With HSE06@PBE, we obtain for the (11-20) surface of CuPt-ordered GaAlAs$_{2}$ (10.1 Å film) a calculated bandgap energy of 1.35 eV.